DFT results

Task: estimate the DFT (PBEsol) result for a two-dimensional crystal of TaWS₄ (remark: doubtful: it includes the strain energy of another functional's geometry).
Answer: energy of mixing from TaS2 and WS2 as such sheets 13.82 meV/atom